compound & space group & system & method & result \\
\hline
HfZrSe3Te & - & sheet & PBEsol & length of lattice vector a 3.743 Å; unit-cell parameter b 6.523 Å; average nearest-neighbor distance ⟨d_NN⟩ 2.690 Å; z_max − z_min of the atomic positions 3.440 Å \\
tetragonal PbAl₂ZrO₆ & #123 & at 8 GPa & PBEsol & cell volume per atom 10 A^3/atom \\